rev-vdW-DF2 run on P adlayer on the Mo(110) surface, A = 1.12 nm² finished: WF at 14.3 per nm² = 5.19 eV, Bader net charge per adsorbed species (mean) at 14.3/nm² = -0.33 e, WF at 15.2 per nm² = 4.95 eV, Bader net charge per adsorbed species (mean) at 15.2/nm² = -0.30 e